Simulation summary

formula, system, theory, WBI of the In–P bond to the leaving group, intrinsic atomic orbital (IAO) charge on the In center [e], IAO partial charge of the leaving phosphorus atom [e]
third transition state in the aqueous oxidation of the In-P bond of In(OH)2(H2O)-PH2 (a cluster model of InP) by HO2⁻, "3 further explicit waters, etchant at 1 mol/L, multistep oxidation; at this point: 2 H transfers", ωB97M-V/SMD//B3LYP-D4, 0.51, 1.39, 0.75
second intermediate of In-P bond breaking in the aqueous etching of InP by H2SO4 (modeled with the In(OH)2(H2O)-PH2 cluster), "3 further explicit waters, etchant at 1 mol/L, its parts already together, a path on which the metal first binds the new group; at this point: with the bond whole and a new group other than water on the metal", ωB97M-V/SMD//B3LYP-D4, 0.53, 1.46, 0.23
second intermediate in the aqueous oxidation of the In-P bond of In(OH)2(H2O)-PH2 (a cluster model of InP) by HO2⁻, "3 further explicit waters, etchant at 1 mol/L, multistep oxidation; at this point: with the bond whole and a new group other than water on the metal after the oxidant has split", ωB97M-V/SMD//B3LYP-D4, 0.65, 1.35, 0.83